DFT results

Crystal & Symmetry & Case & Functional & Remark & Result \\
\hline
monoclinic HfO2 & P21/c & Sc on Hf's site next to interstitial H, charge 0, atom: Sc with 7 O at 2.10 to 2.21 Å and 1 H at 2.23 Å, part of the defect & HSE06 ΔSCF on r2SCAN geometries & such values missed their lab check, which had only other elements & Sc 2p XPS chemical shift vs. Sc on the Hf site (q = -1) 0.35 eV \\
wurtzite AlN & P63mc & Sc on Al's site next to interstitial H, charge +1, atom: Sc with 4 N at 2.03 to 2.13 Å, part of the defect & HSE06 ΔSCF on r2SCAN geometries & such values missed their lab check, which had only other elements & Sc 2p XPS chemical shift vs. Sc on the Al site (q = 0) 1.15 eV \\
B1 MgO & - & lithium–scandium complex (Li_Mg–Sc_Mg), charge 0, atom: Sc with 6 O at 2.06 to 2.15 Å, part of the defect & r2SCAN ΔSCF & such values missed their lab check, which had only other elements & Sc 2p XPS chemical shift vs. Sc on the Mg site (q = +1) -0.48 eV; Sc 2p BE shift due to initial-state effects, relative to the Sc-on-Mg defect at q = +1 -0.48 eV; core-hole screening contribution to the Sc 2p binding-energy shift with respect to substitutional Sc_Mg with charge +1 0.00 eV \\